Simulation summary

DD-PBE0 gives one Cl atom replacing one O atom in amorphous In-Zn oxide (In:Zn atomic ratio 1:1) (O site, original bond lengths Zn–O 1.96 Å, In–O 2.09 Å, In–O 2.14 Å, Zn–O 2.22 Å) (remark: a learned potential made the glass; not checked against measurements; one site in one model) a reaction energy for filling the oxygen vacancy with ½Cl2 (charge state 0 → +1, Fermi level at the CBM, negative if favorable) of -2.05 eV and a reaction energy for filling the oxygen vacancy with ½Cl2 (charge state +2 → +1, Fermi level at the CBM, negative if favorable) of -1.86 eV.